Simulation summary

Crystal	System	Theory	¹⁴N HFC principal value A_ii (lowest in magnitude) [MHz]	Nitrogen-14 hyperfine interaction tensor eigenvalue with the middle absolute value [MHz]	Principal ¹⁴N hyperfine coupling constant of largest magnitude [MHz]	Core-polarization contribution to the ¹⁴N isotropic hyperfine coupling constant [MHz]
AlN	Sr_{Al} center, charge 0, spin 1/2, about Cs symmetry, nucleus: N with 4 Al at 1.85 to 1.90 Å, 2.73 Å from the atom with the most spin, mean of 2 alike	HSE	1.03	1.04	10.3	-2.92